AgMnTiS4 (Imma), Pb substituting for Ag, 1 in 4 / vdW-DF2 / density of states within about 0.4 eV of the Fermi level 0.562 states/eV per atom / net spin moment of the cell 0.015 μB / largest spin moment on one atom 3.321 μB